First-principles data

- excess sulfur atom in a-TiSi, in one cell, at the highest saddle of the easiest endless path, with nearby atoms Si 2.20, Ti 2.25, Ti 2.32, Ti 2.33 Å away: DFT-r2SCAN (remark: a learned potential made the glass) S Bader charge -1.41 e, approximate V̄_S per atom 23.8 Å^3, max. host atom displacement (Si moves most) 0.82 Å